{"formula": "amorphous SiO2 with 4.1 OH/nm²", "case": "reaction [C4H7O2]* + MoCl5 → Cl* + [C4H7O2]MoCl4 at a full inhibitor layer of butanoic acid (bound by nPrCOOH + OH* → C4H7O2* + H2O; 3.4 per nm²), less one molecule per cell,, 1.45 nm² surface unit cell", "xc": "r2SCAN+rVV10", "remark": "one patch of a glass that a learned potential made; the slab has a lower form", "Bader charge on the reacting Si atom in the transition state [e]": 3.26, "Bader charge on the reacting O atom in the transition state [e]": -1.25, "Bader charge on the reacting Mo atom in the transition state [e]": 2.18, "Bader charge on the reacting Cl atom in the transition state [e]": -0.63}